{"formula": "amorphous InGaZnO4 of low density (4.75 g/cm³)", "case": "In atom (bonded to 5 O; to 6 O without the defect; 2.41 Å from the defect) at an O vacancy holding one H (charge +1; as H on metal; the missing O was bonded to 2 In and 1 Ga; nearest metals Ga at 1.9 Å, In at 2.4 Å, In at 2.9 Å, Zn at 3.3 Å and Zn at 4.0 Å)", "xc": "LAK on r2SCAN geometries", "remark": "such values missed their lab check, which had only other elements; a learned potential made the glass", "C_Q(¹¹⁵In) [MHz]": 207}